Q: What does r²SCAN give for Ga5Mn (space group I4/mcm)?
A: The DOS near EF (about ±0.4 eV) is 0.435 states/eV per atom, the spin polarization around the Fermi energy is -47.46 % and the largest atomic spin magnetic moment is 2.856 μB.

Task: estimate the r²SCAN result for Sn substituting for Ge in wurtzite-stannite Cu2HgGeS4 (space group Pmn21) (1 in 4).
Answer: a-axis lattice constant 7.741 Å, cell length b 6.593 Å, c 6.349 Å, average distance from the impurity site to the 4 nearest atoms 2.423 Å and relative change in volume per atom 1.775 %

Task: estimate the BEEF-vdW result for AlB2-type ScB2.
Answer: DOS near EF (about ±0.4 eV) 0.289 states/eV per atom

Task: estimate the GGA-PBEsol result for the neutral calcium vacancy in Ir3Ca2Si (space group R-3m) (24-site supercell, all Δμ = 0 relative to the elemental phases).
Answer: ΔEf 3.19 eV

Q: What does SevenNet-0 (machine-learned potential) give for In2PtPdF12 (space group C2/m) (remark: doubtful: it includes the strain energy of another functional's geometry)?
A: The mixing energy relative to PtInF6 and PdInF6 in the C2/m structure is 12.32 meV per atom.

Q: What does HSEsol give for phosphorus substituting for sulfur (site 1 of 7) in Sn2Ta2S7Se (space group P3m1) (1 in every 28 substituted)?
A: The DOS near EF (about ±0.4 eV) is 0.277 states/eV per atom.

Q: What does HSE06+D3(BJ) give for a neutral carbon-on-nitrogen antisite defect in C3N (space group Cmmm) (32-atom host supercell) (remark: doubtful)?
A: The total spin moment per cell is 0.000 μB.

Q: What does r²SCAN give for a neutral B interstitial in Ba2TiMoO6 (space group I4/mmm) (30-atom cell)?
A: The DOS near EF (about ±0.4 eV) is 0.413 states/eV per atom.

Q: What does r²SCAN give for the Ni3Ru4(100) surface (space group C2/m) (t_film = 8.5 Å)?
A: The surface energy per unit area is 2.96 J/m^2.

Task: estimate the MS-PBEl result for the (101) surface of LaAuO (space group P4/nmm) (3.5 Å film).
Answer: conduction band minimum below the vacuum level 2.17 eV

Q: What does r²SCAN give for the BiNa2Rb(110) surface (space group Fm-3m) (t_film = 16.9 Å)?
A: The theoretical bandgap is 0.32 eV.

Q: What does N12 give for a neutral native lanthanum interstitial in PdLa2As2 (space group P63/mmc) (30-site supercell, all Δμ = 0 relative to the elemental phases) (remark: doubtful: it includes the strain energy of another functional's geometry)?
A: The ΔEf is 1.15 eV.

Task: estimate the HSE06 result for the brookite TiO2(010) surface (space group Pbca) (t_film = 9.2 Å).
Answer: theoretical bandgap 4.13 eV
When bulk TiO2 (brookite, Pbca) is measured, the band gap is 3.2 eV.

Task: estimate the SevenNet-0+D3(BJ) (machine-learned potential) result for K2SrZn2S4 (space group C2/m).
Answer: G_Hill 13.82 GPa, Young's modulus (Voigt–Reuss–Hill average) 35.79 GPa, polycrystalline Poisson's ratio ν (Hill average) 0.295, longitudinal sound velocity vl (polycrystalline) 3.859 km/s, vt (polycrystal) 2.081 km/s and Debye characteristic temperature from elastic data 237.9 K

Task: estimate the r²SCAN result for a neutral Bi interstitial in Ca2BiSb (space group R3m) (32-atom cell, from the pure elements).
Answer: ΔEf 0.93 eV

Task: estimate the r2SCAN+rVV10 result for Co substituting for Pd (next to 8 Mg, 1 Ni and 5 Pd) in Mg5Pd4Ni (space group P4/mmm) (1 in 16).
Answer: DOS near EF (about ±0.4 eV) 0.368 states/eV per atom

Task: estimate the SevenNet-0 (machine-learned potential) result for Ge3Se2O4 (space group P1) (remark: doubtful: the cell and its end members may not have kept one structure).
Answer: mixing energy relative to GeO2 and GeSe2 in the P3121 structure 104.7 meV per atom

Task: estimate the GGA-PBEsol result for the InPdBa(010) surface (space group C2/m) (t_film = 7.1 Å).
Answer: workfunction 3.00 eV

Task: estimate the mBEEF result for chlorine substituting for boron in CrB-type TaB (7.14% Cl doping).
Answer: DOS near EF (about ±0.4 eV) 0.278 states/eV per atom

Q: What does r2SCAN+rVV10 give for Cd3S2Te (space group P63mc)?
A: The heat of formation is -0.69 eV per atom.

Task: estimate the MACE-MPA-0 (machine-learned potential) result for VFe2Pd6 (space group Fmmm) (remark: without LO-TO splitting).
Answer: ω_max(Γ) 237 1/cm

Q: What does vdW-DF2 give for the (110) surface of TiAuCuIn (space group F-43m) (9.0 Å film)?
A: The theoretical bandgap is 0.00 eV.

Q: What does r2SCAN-L give for a neutral Ne interstitial in KTlSe2 (space group I4/mcm) (32-atom cell, from the pure elements) (remark: doubtful: it includes the strain energy of another functional's geometry)?
A: The ΔEf is 1.18 eV.

Q: What does HSE03 give for the NiPt2Ru3(010) surface (space group Cm) (t_film = 5.4 Å) (remark: doubtful)?
A: The workfunction is 4.70 eV.